Computed values

As1 Mg1 Na1 O4 (I-4, no. 82) | PBEsol | lattice constant a: 5.269 Å | lattice constant c: 7.735 Å | density: 2.880 g/cm³ | mean distance to the nearest neighbour: 1.837 Å
F4 Ni1 Sr1 (Cmcm, no. 63) | MACE-MPA-0 (machine-learned potential) | volume: 14.5 Å³/atom